When the (001) facet of CaGe (space group Cmcm) (film 15.7 angstroms in thickness) is calculated with r2SCAN meta-GGA, the surface energy is 0.70 J/m².
Measurements on MgO (Fm-3m) find a surface energy of 1.2 J/m² (single crystal, solid-vapour). We ran MS2 on the (10$\bar{1}$0) facet of B4 MgO (film 11.4 angstroms in thickness) (remark: doubtful: it includes the strain energy of another functional's geometry) and found that its surface energy is 1.46 J/m².
We ran SevenNet-0 (machine-learned potential) on the (110) facet of TiCoCuAl (space group P4mm) (film 6.0 angstroms in thickness) and found that its surface energy is 1.47 J/m².
When the (111) facet of Mg$_{3}$Sc (space group Pm$\bar{3}$m) (film 5.2 angstroms in thickness) is calculated with GGA-PBEsol, the surface energy is 0.92 J/m².
When the (11$\bar{2}$0) facet of AlB$_{2}$ (space group P6/mmm) (film 7.5 angstroms in thickness) is calculated with PET-MAD-S 1.6 (machine-learned potential), the surface energy is 2.42 J/m².
When the (110) facet of Mn$_{2}$PtNi (space group Pmmm) (film 4.2 angstroms in thickness) is calculated with DFT-LDA (remark: doubtful), the surface energy is 2.46 J/m².
We ran PET-OMat-S (machine-learned potential) on the (110) surface of Fe2Ni (space group I4/mmm) (5.2 Å film) and found that its surface energy is 2.48 J/m².
We ran GGA-PBEsol on the (010) facet of TlTaS$_{3}$ (space group Pnma) (film 5.2 angstroms in thickness) and found that its surface energy is 0.48 J/m².